First-principles data

m-hafnium(IV) oxide, defect pair of nitrogen in an interstitial position and niobium substituting for hafnium, charge 0, at a 3-fold site of O, C1 symmetry, local vibrational mode: the only one, mainly a stretch of O-N / DFT (r2SCAN) (remark: the structure may be metastable in r2SCAN) / share of the mode's kinetic energy (on the defect's N): 0.56 / share of the mode's kinetic energy (on an O 1.47 Å from the defect's N): 0.40
WCl<sub>6</sub> + CH<sub>3</sub> → WCl<sub>5</sub> + CH<sub>3</sub>Cl (abstraction, gas phase) / ωB97X-D3(BJ) / W-Cl distance (reacting bond in the first reactant): 2.27 Å / W-Cl Mayer bond order (reacting bond in the first reactant): 1.17 / Hirshfeld charge on the W in the first reactant: 0.57 e
WCl<sub>5</sub> on OH-terminated 4H-SiC(0001), all top-layer Si dangling bonds capped by OH, molecular adsorption, coverage 1.02 nm⁻² / r2SCAN+rVV10 (remark: an idealized termination) / shortest nonbonded distance from adsorbate Cl to surface H: 2.73 Å / largest change in W-Cl bond length on adsorption: 0.008 Å
reaction 3 Ir(EtCp)(cod)(g) + 5/3 Si3H8(g) → Ir3Si5(s) + 3 cyclo[C(CHCH3)CHCHCHCH](g) + 3 CHCCCH(g) + 6 C2H2(g) + 103/6 H2(g), cod: 1,5-cyclooctadiene / RPBE//rev-vdW-DF2 (remark: this method missed its lab check, putting depositions too far uphill) / electronic reaction energy: 23.15 eV / reaction free energy with each gas at 1 bar (200 °C): 2.54 eV / reaction free energy with each gas at 1 bar (300 °C): -1.02 eV / reaction free energy with each gas at 1 bar (400 °C): -4.63 eV
Ag (Fm-3m), Nb on Ag's site at the coherent twin boundary on (111) / DFT (r2SCAN) (remark: this method missed its lab check) / change in the fault energy per 1% of sites (estimated for a dilute random solution): 1.4 mJ/m²
SiBr<sub>4</sub>* → SiBr<sub>3</sub>* + Br* on Si-terminated HfSi(210) (b < c < a) / optB88-vdW//rev-vdW-DF2 (remark: not checked against measurements) / reaction energy (each species adsorbed separately): -2.48 eV
cubic diindium trioxide, antimony substituting for indium, minimum-energy configuration at every charge state / DFT (r2SCAN) (remark: not checked against measurements) / lowest principal value of the elastic dipole (positive if it expands the crystal) (charge +2, Fermi level at the valence band top): -2.3 eV / middle principal value of the elastic dipole (positive if it expands the crystal) (charge +2, Fermi level at the valence band top): -2.3 eV / highest principal value of the elastic dipole (positive if it expands the crystal) (charge +2, Fermi level at the valence band top): 2.2 eV
BN (F-43m), C on B's site next to a vacancy of B, in its lowest form at each charge / DD-r2SCAN (remark: not checked against measurements) / transition level above valence band (-1/-2): 3.36 eV / pressure coefficient of the transition level's height above the valence band (-1/-2): 6 meV/GPa / pressure coefficient of the transition level's depth below the conduction band (-1/-2): -2 meV/GPa
diamond cubic elemental silicon, defect pair of carbon in an interstitial position and a substitutional germanium dopant, charge +1, spin 1/2, about Cs symmetry, nucleus: Si with 4 Si at 2.34 to 2.36 Å, 3.31 Å from the atom with the most spin, mean of 2 alike / hybrid DFT (HSE06) (remark: sensitive to the k-mesh; rough, as it's sensitive to the k-mesh; the isotropic part lacks core polarization) / principal ²⁹Si hyperfine value (smallest in size): -21.2 MHz / principal ²⁹Si hyperfine value (middle in size): -21.8 MHz / principal ²⁹Si hyperfine value (largest in size): -36.9 MHz
diamond-cubic germanium, substitutional silver dopant, total spin moment of 1 μB in the 0 charge state and 2 μB in the -1 charge state / DD-r2SCAN (remark: the spin is unsure) / mass-weighted displacement ΔQ between the charge states (0/-1): 2.51 amu^½ Å / largest displacement of an atom between the charge states (0/-1): 0.09 Å
InGaZnO<sub>4</sub> (amorphous), O atom (bonded to 1 In, 1 Ga and 1 Zn; 2.98 Å from the defect) at an O vacancy (charge 0; the missing O was bonded to 2 In and 1 Zn; nearest metals Zn at 1.7 Å, In at 1.8 Å, In at 2.2 Å, Zn at 2.7 Å and Zn at 3.1 Å) / DFT (r2SCAN) (remark: not checked against measurements; a learned potential made the glass; with the core hole its sign may differ) / initial-state O 1s binding-energy shift (relative to its element's mean in the defect-free film): -0.20 eV / initial-state O 1s binding-energy shift (relative to the same atom without the defect): -0.03 eV
LaMgCu2 (P63/mmc), r2SCAN structure / hybrid DFT (HSE06) / ballistic conductance per area (across the (0001) plane): 0.360 ×10¹⁵ S/m² / ballistic conductance per area (across the (10-10) plane): 0.650 ×10¹⁵ S/m² / ballistic conductance per area (across the (11-20) plane): 0.654 ×10¹⁵ S/m² / ballistic conductance per area (across the (10-11) plane): 0.624 ×10¹⁵ S/m²
conversion of adsorbed CH<sub>3</sub>OH and adsorbed oxygen into adsorbed CH<sub>3</sub>O and adsorbed OH on W(110) / harmonic transition-state theory on rev-vdW-DF2 (remark: this method missed its lab check on barriers; a lower minimum lies just before the saddle) / log10 of the forward rate constant in s⁻¹ (200 °C, per site at unit coverages): 10.1 / log10 of the forward rate constant in s⁻¹ (300 °C, per site at unit coverages): 10.5 / log10 of the forward rate constant in s⁻¹ (400 °C, per site at unit coverages): 10.7
the reaction CO* → C* + O* on Ru(10-15) precovered with 14.8 O per nm², 1.35 nm² cell / harmonic transition-state theory on RPBE//rev-vdW-DF2 (remark: the barrier may be too high, as the path starts above the reactants' lowest state; the surface itself rearranges; the layer rearranges into a higher form than its reference, and a lower one may exist; the search may have missed a lower arrangement of the layer) / log10 of the forward rate constant in s⁻¹ (200 °C): -24.5 / log10 of the forward rate constant in s⁻¹ (300 °C): -18.2 / log10 of the forward rate constant in s⁻¹ (400 °C): -13.7 / log10 of the reaction probability per collision from the gas (300 °C, if the layer doesn't block it): -29.7
amorphous mixed oxide of indium, gallium and zinc in the atomic proportions 2:1:1, Zn atom (bonded to 4 O; 3.80 Å from the defect) at an O vacancy (charge +2; the missing O was bonded to 3 In; nearest metals In at 2.2 Å, In at 2.5 Å, Ga at 2.7 Å, Zn at 2.7 Å and Zn at 2.8 Å) / HSE06 on r2SCAN geometries (remark: such values missed their lab check; a learned potential made the glass; includes a lasting rearrangement of the glass) / quadrupole coupling C_Q of ⁶⁷Zn: 19.3 MHz
rutile TiO<sub>2</sub> codoped with 3 Ga_Ti and 3 Ta_Ti per 8 f.u., single quasirandom supercell relaxed to zero stress, Imm2, referred to the ideal rutile cell with a ≤ b / r2SCAN+rVV10 (remark: not checked against measurements) / lattice constant a: 4.626 Å / lattice constant b: 4.626 Å / lattice constant c: 3.007 Å / volume per formula unit: 32.17 Å³ / largest deviation of a cell angle from 90°: 0.5 degrees